DFT results

r²SCAN predicts that monoclinic HfZnMgO4 [Cm] has an average distance between Zn and its 4 nearest neighbours of 1.978 Å and an average distance between Mg and its 4 nearest neighbours of 1.968 Å.
HSE06 predicts that HgMgZn2SeTe3 [Pm] has an average distance between Zn and its 4 nearest neighbours of 2.646 Å and an average distance between Mg and its 4 nearest neighbours of 2.722 Å.
r²SCAN predicts that monoclinic Hg3Zn2MgSe4Te2 [Cm] has an average distance between Zn and its 4 nearest neighbours of 2.550 Å and an average distance between Hg and its 4 nearest neighbours of 2.734 Å.
HSE06 predicts that CdMg2Zn2STe4 [Cm] has an average distance between Zn and its 4 nearest neighbours of 2.631 Å and an average distance between Mg and its 4 nearest neighbours of 2.739 Å.